tetragonal SrAu<sub>2</sub>F<sub>8</sub> (P4/nnc, no. 126)
functional: DFT-HSE06
calculated bandgap: 4.4 eV

rhombohedral Rb<sub>3</sub>SrIO<sub>6</sub> (R3, no. 146)
functional: DFT-HSE06
calculated bandgap: 3.8 eV

α-gallium fluoride
functional: DFT-HSE06
calculated bandgap: 7.4 eV
expt.: band gap 9.6 eV (rhombohedral)

tetragonal ordered Mg<sub>0.5</sub>Zn<sub>0.5</sub>Te (I-42d, no. 122)
functional: DD-r2SCANH with spin-orbit coupling
calculated bandgap: 3.0 eV

BeGeSi29N40 (Pm)
functional: DFT-HSE06
calculated bandgap: 4.5 eV

tetragonal Ge<sub>2</sub>Si (P-42m, no. 111)
functional: HSE06 with spin-orbit coupling
calculated bandgap: 0.9 eV

Sc3O4F (C2/m)
functional: DFT-HSE06
calculated bandgap: 6.2 eV

monoclinic Mg<sub>8</sub>FeGa<sub>8</sub>Al<sub>7</sub>O<sub>32</sub> (C2, no. 5)
functional: DFT-r2SCAN
calculated bandgap: 1.9 eV

InAlTe2 (C2/c)
functional: DFT-HSE06
calculated bandgap: 0.7 eV

monoclinic YRh<sub>3</sub>O<sub>6</sub> (C2/m, no. 12)
functional: DFT-HSE06
calculated bandgap: 3.3 eV

FeTaO4 (Pmma)
functional: r2SCAN+U
calculated bandgap: 1.6 eV

monoclinic Cu<sub>2</sub>Mg<sub>2</sub>PH<sub>4</sub>Cl<sub>7</sub> (Pc, no. 7)
functional: DFT-HSE06
calculated bandgap: 4.0 eV

SrLa2Ga2O7 (Ama2)
functional: TASK
calculated bandgap: 4.9 eV

CuAl3TeS4 (P1)
functional: DFT-r2SCAN
calculated bandgap: 2.4 eV

Zr19N20 (R-3m)
functional: DFT-r2SCAN
calculated bandgap: 0.0 eV

orthorhombic magnesium selenide (MgSe) (Cmmm, no. 65)
functional: DD-r2SCANH with spin-orbit coupling
calculated bandgap: 3.2 eV
expt.: MgSe (zinc blende, F-43m): band gap 4.05 eV (300 K)

SnO(SO4) (Pnma)
functional: DFT-HSE06
calculated bandgap: 4.4 eV

tetragonal ThSiTe (I4/mmm, no. 139)
functional: DFT-HSE06
calculated bandgap: 0.0 eV

orthorhombic KGaP₂ (P2₁2₁2₁, #19)
functional: DFT-HSE06
calculated bandgap: 2.3 eV

trigonal Mg<sub>5</sub>Zn<sub>2</sub>As<sub>2</sub>Te<sub>4</sub> (P-3m1, no. 164)
functional: DFT-HSE06
calculated bandgap: 1.3 eV

triclinic CuMg<sub>30</sub>GaTi<sub>8</sub>N<sub>32</sub> (P1, no. 1)
functional: r2SCANh
calculated bandgap: 1.9 eV

orthorhombic ordered Cd<sub>0.5</sub>Zn<sub>0.5</sub>S (Pmc2<sub>1</sub>, no. 26)
functional: DFT-HSE06
calculated bandgap: 2.7 eV

orthorhombic In<sub>4</sub>Ga<sub>2</sub>SbAs<sub>5</sub> (Pmm2, no. 25)
functional: DFT-HSE06
calculated bandgap: 0.3 eV

monoclinic ordered WTe<sub>0.5</sub>Se<sub>1.5</sub> (Pm, no. 6)
functional: DFT-HSE06
calculated bandgap: 0.0 eV